{"compound": "AgSi₂₉N₄₀", "space_group": "P1", "system": "(100) surface", "method": "DFT-r2SCAN", "remark": "may be polar", "surface formation energy [J/m^2]": 2.2}